We ran r2SCAN on TaGaBa2O6 in Fm-3m and found that its average LO phonon energy is 73 meV.

When Al2SeS2 in I41md is calculated with r²SCAN+rVV10 and r²SCAN, the average LO phonon energy is 45 meV.

When SnHfS3 in Pnma is calculated with r²SCAN+rVV10 and r²SCAN, the average LO phonon energy is 28 meV.

We ran r²SCAN+rVV10 and r²SCAN on Bi2AgSbS6 in R3 and found that its average LO phonon energy is 26 meV.

We ran r²SCAN+rVV10 and r²SCAN on GaCuI4 in I-4 and found that its average LO phonon energy is 18 meV.

We ran r2SCAN on In4P6N12S in Cm and found that its average LO phonon energy is 55 meV.

We ran r2SCAN on Cd2GeAs4 in Pnma and found that its average LO phonon energy is 16 meV.

We ran r2SCAN on LaP3O9·3H2O in P-6 and found that its average LO phonon energy is 58 meV.

We ran r2SCAN on Cu2Al2SeS3 in C2 and found that its average LO phonon energy is 50 meV.

When ErRbS2 in R-3m is calculated with r²SCAN+rVV10 and r²SCAN, the average LO phonon energy is 35 meV.

When Sr5Au2O8 in I4/mmm is calculated with r2SCAN, the average LO phonon energy is 44 meV.

When Pd4Hf3Sb4 in I-42m is calculated with r2SCAN, the average LO phonon energy is 23 meV.